First-principles data

Mo3SSe3Te2, neutral Mo vacancy (next to 2 S, 2 Se and 2 Te) in a sheet, 27-atom cell; HSE06@PBE (remark: doubtful: the step to a band edge, which was taken from another method's bands, may not hold here); theoretical gap between filled and empty levels: 0.561 eV